DFT results

K2NiF4-type Sr2TiO4, Bi on the Sr site (BiSr), 1-in-10 replacement by r2SCAN meta-GGA -> cell parameter a 3.908 Å, cell parameter along the c axis 12.62 Å, average distance from the impurity site to the 9 nearest atoms 2.693 Å, change in average atomic volume 0.762 %
Pt-Ni-Sn compound PtNi6Sn [P-6m2] by r2SCAN meta-GGA -> cell parameter a 5.164 Å, cell parameter along the c axis 4.228 Å
Al2 As3 In4 P3 [P3m1], Fe on the Al site (FeAl) (site 1 of 2), 1-in-8 replacement by r2SCAN meta-GGA -> cell parameter a 4.148 Å, cell parameter along the c axis 20.29 Å, average distance from the impurity site to the 4 nearest atoms 2.479 Å, change in average atomic volume -0.068 %
MgAgGaSe3 (magnesium silver gallium selenide) [Cm] by r2SCAN meta-GGA -> cell parameter a 12.06 Å, cell parameter along the b axis 8.154 Å, cell parameter along the c axis 13.77 Å
Al1 Ga3 Se1 Te5 [Cm] by r2SCAN meta-GGA -> cell parameter a 13.82 Å, cell parameter along the b axis 4.168 Å, cell parameter along the c axis 12.14 Å
BeTe [F-43m] by HSE06 hybrid DFT -> cell parameter a 5.630 Å, D_calc 5.085 g/cm³, avg. NN distance rNN 2.438 Å, average distance from Be to its 4 nearest neighbors 2.438 Å; vs expt.: a = 5.626 Å (sphalerite, 298 K), density 5.09 g/cm³ (zincblende, calculated density)
BaCaCuO3 (barium calcium copper oxide) [C2/m] by r2SCAN meta-GGA -> cell parameter a 12.96 Å, cell parameter along the b axis 3.923 Å, cell parameter along the c axis 7.145 Å, D_calc 5.483 g/cm³, avg. NN distance rNN 2.113 Å, conventional unit cell angle β 105.5 degrees
Ca3NiGa3 [P-1], Zr substituting for Ca (next to 6 Ga and 2 Ni), 1 in 12 by r2SCAN meta-GGA -> cell parameter a 4.106 Å, cell parameter along the b axis 5.883 Å, cell parameter along the c axis 14.03 Å, average distance from the impurity site to the 8 nearest atoms 2.941 Å, change in average atomic volume -2.535 %